Simulation summary

NiCu₂Pt (#123) / EAM (force field) (remark: without LO-TO splitting) / top optical phonon: 278 cm⁻¹
cadmium metatantalate (#12) / SevenNet-l3i5 (machine-learned potential) (remark: without LO-TO splitting) / top optical phonon: 817 cm⁻¹